optB88-vdW//rev-vdW-DF2 gives the reaction Ir(hfac)(CO)2(g) + 5/2 CH3OH(g) → Ir(s) + 5/2 CHCF(g) + 2 CO2(g) + 5/2 HCHO(g) + 7/2 HF(g) (hfac: hexafluoroacetylacetonate) (remark: this method missed its lab check, putting depositions too far uphill) an electronic contribution to the reaction energy of 7.53 eV, a ΔrG at 200 °C, pi = 1 bar for every gas of 1.80 eV, a ΔrG at 300 °C, pi = 1 bar for every gas of 0.73 eV and a ΔrG at 400 °C, pi = 1 bar for every gas of -0.33 eV.
DFT-HSE06 gives a single vacancy complexed with Sb at a substitutional site in Ge-I (at the measured lattice, charge 0, spin 1/2, about Cs symmetry, nucleus: Ge with 4 Ge at 2.45 to 2.49 Å, 5.98 Å from the atom with the most spin, mean of 2 alike) (remark: the isotropic part lacks core polarization) a ⁷³Ge hyperfine principal value A1 (ordered by increasing magnitude) of -12.3 MHz, a principal HFCC A(⁷³Ge), intermediate in magnitude of -12.5 MHz and a ⁷³Ge principal hyperfine coupling constant (largest in magnitude) of -15.4 MHz.
DFT-PBEsol gives polar o-Hf0.5Zr0.5O2 with 12.5% of the cations replaced by Pr and 3.12% of the O sites left vacant as compensation (cell and ions relaxed to zero stress, single Hf14Zr14Pr4O62 SQS cell) (remark: not checked against measurements) a mean optical dielectric constant of 5.19.
rev-vdW-DF2 predicts that the splitting of surface-bound SiI3OCH(CH3)2 into surface-bound SiI2OCH(CH3)2 and one iodine adatom on the silicon/titanium-terminated (131) face of C54 TiSi2 (a-axis shortest, c-axis longest) (remark: not checked against measurements; an adsorbate has partly split) has a reaction energy with each species adsorbed separately of -1.21 eV.